Computed values

| crystal | symmetry | system | functional | remark | result |
|---|---|---|---|---|---|
| diamond cubic Si | Fd-3m | As<sub>Si</sub>–N<sub>i</sub> pair, charge 0, Cs symmetry, local vibrational mode: the highest of 3 | PBEsol at r2SCAN's lattice | - | harmonic wavenumber (64-site cell, one k-point) 976 cm-1 |
| Q³ α-cristobalite SiO<sub>2</sub>(101) surface (4.9 SiOH nm⁻²) | - | band of the Mo-Cl stretch of Cl bonded to Mo (mixed with the skeletal bend at Mo bonded to three Cl and two O; one mode per cell) at the reacting site after the step O-MoCl4* + H2O → O-MoCl3(OH)* + HCl (earlier: MoCl5 binds at O-H and loses Cl as HCl), cell covering 1.6 square nanometres | rev-vdW-DF2 | such values missed their lab check in r2SCAN+rVV10; the product may have lower forms; less sure, as it couples to atoms that were held | harmonic wavenumber 404 cm-1 |
| β-phase Si<sub>3</sub>N<sub>4</sub> (0001) surface with areal densities of 6.0 NH<sub>2</sub>/nm² and 6.0 NH/nm² | - | band of the rock of CH3 bonded to N (the 2nd highest in wavenumber of 4 such; one mode per cell) at the reacting site after the step N-H* + SiMe3(NMe2) → N-SiMe2(NMe2)* + CH4, cell covering 1.5 square nanometres | r2SCAN+rVV10 | such values missed their lab check in r2SCAN+rVV10; the product may have lower forms | harmonic wavenumber 1164 cm-1; harmonic wavenumber with D in place of H 932 cm-1 |